Calculations on Al₃AsInN₂P [Pmm2] with r2SCAN+rVV10 (remark: doubtful: it includes the strain energy of another functional's geometry) yield an E_mix (ref. In₄N₂PAs and Al₄N₂PAs, both Pmm2) of -6.049 meV atom⁻¹.